First-principles data

Formula; Space group; Case; Method; Remark; Work function φ [eV]; measured
(100) niobium diarsenide surface; #12; slab thickness = 16.3 Å; GGA-PBEsol; -; 4.71; -
(101) Fe2CoPd3 surface; #123; slab thickness = 10.3 Å; GGA-PBEsol; -; 4.53; -
(010) Zr5NbC6 surface; #12; slab thickness = 14.7 Å; GGA-PBEsol; -; 3.21; -
NbMo2Se4Te2; -; neutral vacancy on the Mo sublattice (next to 6 Se) in a sheet, supercell of 27 atoms; HSE; -; 5.21; -
(010) Ba3Ge4 surface; #71; slab thickness = 12.4 Å; GGA-PBEsol; -; 3.26; -
(110) Ta3W4Cr surface; #123; slab thickness = 4.5 Å; r²SCAN; -; 4.66; -
(001) La3Pt4Ge2 surface; #12; slab thickness = 16.5 Å; BEEF-vdW; -; 3.80; -
(010) TaPd6Cu5 surface; #65; slab thickness = 5.9 Å; GGA-PBEsol; -; 4.75; -
NbCoTe2; P3m1; sheet, 3 layers; rVV10; doubtful; 4.89; -
Ba5Sr2Au2; P-3m1; (11-20) surface, 4.5 Å film; AM05; -; 0.72; -
(001) YVO3 surface; #62; slab thickness = 7.8 Å; GGA-PBEsol; -; 3.14; -
BaPdCuSb2; P4/nmm; (100) surface, 9.3 Å film; GGA-PBEsol; -; 3.83; -
Sc3Ir2Ga4; -; (001) film, around 14 Å in thickness, indices relative to the ordered structure's axes, outermost Ga exchanged for Al; GGA-PBEsol; -; 4.27; -
(11-20) TiNbAl surface; #194; slab thickness = 9.2 Å; r²SCAN; -; 4.55; -
(001) Ru4Ni surface; #71; slab thickness = 13.1 Å; HISS; -; 4.23; -
(001) MnFe2 surface; #69; slab thickness = 11.9 Å; GGA-PBEsol; -; 5.01; -
(100) CaCo2P2 surface; #129; slab thickness = 15.4 Å; BEEF-vdW; -; 4.06; -
YTe2; -; (100) film, ≈11 Å thick, Te → S substitution at the outermost Te sites; BEEF-vdW; -; 5.96; -
SrRu2Ge2; I4/mmm; (100) surface, 6.4 Å film; r²SCAN; -; 3.89; -
(10-10) Sc3Rh2In3 surface; #189; slab thickness = 12.8 Å; GGA-PBEsol; -; 3.53; -
(0001) FeCu2Al4 surface; #166; slab thickness = 13.2 Å; GGA-PBEsol; -; 4.29; -
(10-11) hcp aluminium surface; -; slab thickness = 19.6 Å; r²SCAN+D3(BJ)-ATM; -; 4.14; Al (fcc, Fm-3m): work function 4.08 eV
Y2NiGe6; Amm2; (010) surface, 4.0 Å film; r²SCAN+SOC; -; 4.53; -
(11-20) Mo4GaGeC2 surface; #187; slab thickness = 7.7 Å; vdW-DF3-opt1; -; 4.52; -